MACE-MPA-0 (machine-learned potential) gives CsMnFeCl₆ (P-31m) a compression modulus of 18 GPa.
MACE-MPA-0+D3(BJ) (machine-learned potential) predicts that K2HgTiSe4 (I-42m) has an isotropic shear modulus μ (Hill approximation) of 10.83 GPa, an aggregate Young's modulus Y (VRH) of 28.39 GPa, an elastic constant C11 of 42.00 GPa, an elastic constant C12 of 15.63 GPa, an elastic constant C13 of 12.90 GPa and an elastic constant C33 of 59.58 GPa.
SevenNet-l3i5 (machine-learned potential) predicts that MgSc₂HfO₆ (P-6m2) has an isotropic shear modulus μ (Hill approximation) of 27.90 GPa, an aggregate Young's modulus Y (VRH) of 79.18 GPa, an elastic constant C11 of 227.1 GPa, an elastic constant C12 of 217.3 GPa, an elastic constant C13 of 92.27 GPa and an elastic constant C33 of 234.1 GPa.
PET-OMat-S (machine-learned potential) predicts that CoRu₂Fe (P4/mmm) (remark: without LO-TO splitting) has a highest-frequency Γ mode without LO–TO splitting of 263 cm⁻¹.